crystal	space group	theory	remark	result
monoclinic TiW3	No. 10	EAM (force field)	-	average volume per atom 16.3 Å^3/atom
tetragonal Mg3Cd2ZnS6	No. 115	DFT (r2SCAN)	without LO-TO splitting	ω_max(Γ) 402 cm-1